Compound	System	Theory	Ek of GeBr normal to the surface (t = 181.19 fs) [eV]	Ek of GeBr normal to the surface (t = 225.19 fs) [eV]	Ek of GeBr normal to the surface (t = 275.79 fs) [eV]
initially clean Ge(100)-p(2×2) (asymmetric dimers) with 0.8 HBr/nm² added	recoil ejection of GeBr from the surface, 7.327 eV center-of-mass recoil of GeBr along the outward normal, with its Ge atom 2.23 Å below the highest atom and 3 Ge-Ge bonds to the substrate, cell area 1.28 nm², T = 0 K, one trajectory	r2SCAN molecular dynamics	1.12	0.89	0.72